DFT results

DFT-r2SCAN run on ordered Sn₀.₁₈₇₅Ge₀.₆₈₇₅Si₀.₁₂₅ (P3m1), neutral vacant Sn site (site 2 of 3), 48-atom cell (remark: doubtful: the moment doesn't fit the electron count, so bands are partly filled on this k-mesh) finished: net spin moment of the cell = 0.889 μB, largest spin moment on one atom = 0.195 μB
TASK run on CdAs2 (I4122), Nb substituting for Cd, 1 in 8 finished: net spin moment of the cell = 1 μB, largest spin moment on one atom = 0.814 μB
DFT-HSE06 run on RbTlS₂O₈ (R32), vanadium incorporated on the S sublattice, 1 in 8 finished: net spin moment of the cell = 1 μB
BEEF-vdW run on Fischer's salt (K₃CoN₆O₁₂), neutral vacant K site (site 1 of 2), 44-atom cell finished: net spin moment of the cell = 1.001 μB, largest spin moment on one atom = 0.057 μB
SCAN+rVV10 run on hexagonal YGaO₃ (P6₃cm), Re incorporated on the Ga sublattice, 1 in 6 finished: net spin moment of the cell = 4 μB, largest spin moment on one atom = 2.997 μB
DFT-PBEsol run on digallium pentatelluride (I4/m), Nb incorporated on the Te sublattice (3-fold site), 1 in 20 finished: net spin moment of the cell = 0.923 μB, largest spin moment on one atom = 0.445 μB
DFT-r2SCAN run on LiZn2GaO4 (I-42m), Cu substituting for Zn, 1 in 8 finished: net spin moment of the cell = 1 μB
DFT-PBEsol run on Ag2TeI4 (I4/m), As substituting for Te, 1 in 4 finished: net spin moment of the cell = 0.999 μB, largest spin moment on one atom = 0.374 μB
DFT (LDA) run on tetragonal copper cadmium germanium selenide, Sb incorporated on the Cd sublattice, 1 in 5 (remark: doubtful: the moment doesn't fit the electron count, so bands are partly filled on this k-mesh) finished: net spin moment of the cell = 0.898 μB, largest spin moment on one atom = 0.297 μB
DFT-PBEsol run on Eu₃B₂O₆ (R3̄c), neutral vacant O site, 44-atom cell finished: net spin moment of the cell = 84 μB, largest spin moment on one atom = 6.735 μB
DFT-r2SCAN run on half-Heusler TaCoSn (F-43m), Hf substituting for Ta, 1 in 8 (remark: doubtful: the moment doesn't fit the electron count, so bands are partly filled on this k-mesh) finished: net spin moment of the cell = 0.629 μB, largest spin moment on one atom = 0.091 μB
r2SCAN+D3(BJ) run on CsVP₂S₇ (C2), neutral S-on-P antisite, 33-atom cell finished: net spin moment of the cell = 5 μB, largest spin moment on one atom = 1.796 μB